Simulation summary

With r2SCAN+rVV10, we obtain for a free-standing (101) slab of polar orthorhombic (Pca21) ZrO₂ with 8 cation layers (bulk P ∥ c, clean slab) (remark: not checked against measurements; it may have no barrier to the lower form; only metastable; the k-mesh can miss a band edge) an electron affinity (from the bulk band edge, polarization's positive face) of 1.56 eV and an electron affinity (from the bulk band edge, polarization's negative face) of 3.24 eV.
With transition-state theory with Eckart tunneling on PBE0-D3(BJ)//ωB97X-D3(BJ), we obtain for the gas-phase oxidative addition Ru(CH2CHCHCH2)(CO)2 + Si2H6 → Ru(CH2CHCHCH2)(SiH3)2(CO)2 (remark: the same calculation in ωB97M-V missed its lab check on rates; overstated, as the saddle lies below the reactants; may be far slower at low pressure) a log10 of the rate constant in cm³ molecule⁻¹ s⁻¹ (100 °C, high-pressure limit) of -11.6, a log10 of the rate constant in cm³ molecule⁻¹ s⁻¹ (200 °C, high-pressure limit) of -12.4, a log10 of the rate constant in cm³ molecule⁻¹ s⁻¹ (300 °C, high-pressure limit) of -12.9 and a log10 of the rate constant in cm³ molecule⁻¹ s⁻¹ (400 °C, high-pressure limit) of -13.2.
With PBEsol on HSE06 geometries, we obtain for the Al_Ti–V_O pair in rutile TiO₂ (space group P4₂/mnm) (defect charge 0, electron spin 1/2, point symmetry ~C1) a net spin on all the Al atoms of 0.00 electrons, a net spin on all the O atoms of 0.04 electrons and a net spin on all the Ti atoms of 0.96 electrons.
With ωB97X-D3(BJ), we obtain for gas-phase HCl activation by W(CO)₅ through oxidative addition to yield WHCl(CO)₅ a Cl-H distance (broken bond, in the product) of 4.00 Å, a Cl-H Mayer bond order (broken bond, in the product) of 0.03, a W-Cl distance (new bond in the product) of 2.46 Å, a W-Cl Mayer bond order (new bond in the product) of 0.85, a W-H distance (new bond in the product) of 1.72 Å and a W-H Mayer bond order (new bond in the product) of 0.67.
Calculations on substitutional N at the O site in a-InGaZnO with In:Ga:Zn = 4:1:1 (at an O site with original In–O bond lengths of 2.04, 2.09 and 2.12 Å) with HISS (remark: a learned potential made the glass; not checked against measurements, and a related check on crystals missed; one site in one model) yield a transition level below conduction band (+1/-1) of 0.76 eV and a transition level above valence band (+1/-1) of 2.44 eV.
Calculations on the gas-phase dissociation HOI⁻ → OH + I⁻ with ωB97M-V//ωB97X-D3(BJ) (remark: not checked against measurements) yield a dissociation energy at 0 K of 0.62 eV.
Calculations on a 4-atom Au cluster on bare TaC(100) (lowest form found, unreacted with the surface) with PBEsol (remark: the same calculation in r2SCAN+rVV10 missed its lab check; a larger cell may hold a lower, longer shape) yield a binding energy per atom against isolated adatoms (positive if bound) of 0.32 eV, an energy to detach one atom as an isolated adatom of 0.55 eV, an energy per atom relative to the bulk metal of 0.59 eV, a binding energy per atom against free atoms (positive if bound) of 3.14 eV and an energy to split into adsorbed clusters of 2 and 2 atoms of 0.87 eV.
Calculations on H_i at the Σ5 (210)[001] STGB of CsCl-type RuAl (solute coverage of one atom per 1.19 nm²) with RPBE (remark: not checked against measurements) yield a Rice-Wang change in the work of separation per solute atom (negative if embrittling) (solute left where the cleavage finds it) of -0.61 eV.
Calculations on an O atom (bonded to 1 In and 2 Ga at 1.87 to 2.19 Å) in amorphous In-Ga oxide (In:Ga = 3:1) (defect-free, quenched sample 3) with HSE06 on r2SCAN geometries (remark: such values missed their lab check; a learned potential made the glass) yield a quadrupole coupling C_Q of ¹⁷O of -4.13 MHz.
Calculations on the gas-phase dissociative electron attachment e⁻ + BMeBr2 → BBr2⁻ + CH3 with CCSD(T)//ωB97X-D3(BJ) (remark: not checked against measurements) yield a thermochemical threshold energy at 0 K of 2.72 eV.
With r2SCAN on r2SCAN+rVV10 geometries, we obtain for one HCl molecule in amorphous Si4O5N2 (at one cell's bottleneck, in a ring of 7 Si, 1 N and 6 O atoms, centred 2.02 Å from the nearest atom of the undisturbed glass, closest contact H to O 2.05 Å) (remark: not checked against measurements; a learned potential made the glass; for the intact gas, which may also react with the glass) a barrier to permeation (highest point of the easiest path through the glass, relative to the free gas) of 3.16 eV and a barrier to diffusion (highest point of the easiest path through the glass, relative to the lowest site) of 3.35 eV.
Calculations on the reaction W(CO)5* → W(CO)4* + CO* (further dissociation; following W(CO)6 → W(CO)5* + CO*; the grafted W is bonded to three Ir of the surface) on uncovered Ir(111) surface (A = 1.02 nm² per surface cell) with r2SCAN+rVV10 yield a zero-point correction to the reaction energy of 0.01 eV.
With transition-state theory on r2SCAN+rVV10, we obtain for the reaction Mo(CO)6 → Mo(CO)5* + CO at a full inhibitor layer of acetylacetone (enol) (bound by Hacac + OH* → C5H7O2* + H2O; 3.6 per nm²), less one molecule per cell, on OH-terminated amorphous Al₂O₃ (7.2 OH nm⁻²) (1.11 nm² slab cell, gas phase at 10 Pa) (remark: not checked against measurements; one patch of a glass that a learned potential made; the slab has a lower form; with estimated vibrations) a log10 of the net rate per site in s⁻¹, ignoring competing reactions (150 °C) of -13.7, a log10 of the net rate per site in s⁻¹, ignoring competing reactions (250 °C) of -11.0 and a log10 of the net rate per site in s⁻¹, ignoring competing reactions (350 °C) of -9.1.
With DD-r2SCAN, we obtain for the V_In–V_O pair in InGaZnO₄ (space group P2/m) (ordered cations, In-site coordination 6 O (2.19 Å mean) and O-site coordination 3 In + 1 Zn (2.12 Å mean), magnetic moment 1 μB at charge +2 and 2 μB at charge +1, metastable structure in charge state +1) (remark: one charge is never the lowest (negative U); such barriers missed their lab check, and real ones can be far lower) a classical capture barrier from the configuration-coordinate curves (hole capture at charge +1) of 1.59 eV.
Calculations on the CH₃CHCH adsorbate on the Al/Sc-terminated Al₃Sc(111) facet with r2SCAN+rVV10//rev-vdW-DF2 (remark: the same calculation in rev-vdW-DF2 missed its lab check) yield a formation energy (against CH4(g) and H2(g)) of 2.78 eV.
With PBE0-D3(BJ) on r2SCAN+rVV10 geometries, we obtain for one Ne atom in amorphous SiO2 of low density (at one cell's lowest site, centred 3.07 Å from the nearest atom of the undisturbed glass, closest contact Ne to O 3.08 Å) (remark: not checked against measurements; the glass is a bond-switching model) a solution energy (from the free gas, negative if bound) of -0.06 eV.